DFT results

Crystal	Symmetry	Case	Functional	Remark	Result
hydroxylated α-cristobalite SiO₂(101) (single silanols, 4.9 OH/nm²)	-	reaction O-SiH(NMe2)2* + NH2 → O-SiH(NMe2)(NMeCH2)* + NH3 (hydrogen abstraction by a radical; following O-H* + SiH(NMe2)3 → O-SiH(NMe2)2* + HNMe2; the grafted Si is bonded to one O of the surface), 1.63 nm² cell	HSE06-D3(BJ)//r2SCAN+rVV10	not checked against measurements	ΔE_rxn (separated reactants → separated products) -0.70 eV; reaction energy ΔE from non-interacting reactants to adsorbed products, desorption not included -0.87 eV; desorption energy E_des of the gaseous product 0.17 eV
Ti_5/h-BN monolayer	-	lowest heaped or upright form	r2SCAN+rVV10	-	minimum Ti–Ti distance within the cluster 2.47 angstrom; nearest-neighbour distance to surface N 2.17 angstrom; Σq_Bader over the cluster atoms 1.64 e; cluster-projected net spin moment, Hirshfeld scheme 4.1 Bohr magnetons; metal–support adhesion energy of the whole cluster, with the free cluster held in its adsorbed shape (positive if bound) 2.97 eV
cubic Cu	Fm-3m, no. 225	hafnium replacing copper at the pure edge (1/2)⟨110⟩ dislocation, Burgers vector 1/2⟨110⟩, line along ⟨112⟩, glide plane (111), one defect per 8.7 Å of line	r2SCAN on PBEsol geometries	this method missed its lab check	binding energy to the dislocation (positive = attractive) 0.53 eV
Ir growth on Ir(111) by thermal ALD, half-cycle A: IrF₆, half-cycle B: CH₃CH₂OH	-	doses: 10 Pa for 2 s then 100 Pa for 10 s, with 5 s purges	a mean-field microkinetic model on optB88-vdW//rev-vdW-DF2 (worse than guessing on published processes)	this model missed its lab check; no growth of Ir, with solid C favoured; that may be false, as this functional puts deposition too far uphill	net per-cycle Ir growth at 100 °C 0.00 atoms/nm²; net per-cycle Ir growth at 300 °C 0.00 atoms/nm²; net per-cycle Ir growth at 400 °C 0.00 atoms/nm²
dissociation of adsorbed CH₃CNC into adsorbed CH₂CNC and H on Ru(0001)	-	-	rev-vdW-DF2	this method missed its lab check	reaction barrier measured from the adsorbed reactant 0.37 eV
dissociation of NHCl⁻ into NCl⁻ and H in the gas phase	-	-	ωB97M-V//ωB97X-D3(BJ)	not checked against measurements	dissociation energy at 0 K 3.86 eV
clean TiN(100) surface	-	reaction MoOCl4 → MoOCl3* + Cl* at a full inhibitor layer of butylphosphonic acid (bound by BuPO3H2 → PC4H10O3* + ½ H2; 5.6 per nm²), 1.78 nm² cell	rev-vdW-DF2//r2SCAN+rVV10	not checked against measurements; a surface atom is drawn up, over an unknown barrier; from a constrained structure, not a true saddle; its electronic state is in doubt	ΔE‡ relative to the separated reactants 5.17 eV; inhibitor-induced shift in transition-state energy (inhibited minus uninhibited surface, each at its best site) 9.64 eV
Si–Si bond cleavage by water in the presence of aqueous ethylenediamine in the Si model cluster Si(OH)₃-SiH₃	-	3 further explicit waters, etchant at 1 mol/L, an alternative to the lowest path found, associative path	r2SCAN-D4/SMD//B3LYP-D4	this method missed its lab check	Gibbs free energy barrier at 25 °C (largest rise from the reactants or any preceding minimum) 54.0 kJ mol⁻¹